Calculated properties

| Crystal | Space group | Functional | Density [g/cm³] | Mean distance to the nearest neighbour [Å] | Lattice constant a [Å] | Lattice constant b [Å] | Lattice constant c [Å] | Β of the conventional cell [°] |
|---|---|---|---|---|---|---|---|---|
| Ba1 O6 Sr2 Zn3 | #5 | r2SCAN | 5.330 | 2.070 | 10.03 | 5.708 | 6.586 | 91.11 |